First-principles data

compound; case; method; remark; quadrupole interaction constant C_Q of the ⁷¹Ga nucleus [MHz]
amorphous InGaZnO4; Ga atom (bonded to 4 O at 1.80 to 1.91 Å), defect-free, melt-quenched sample 2; LAK on r²SCAN geometries; "such values missed their lab check; a learned potential made the glass"; 28.0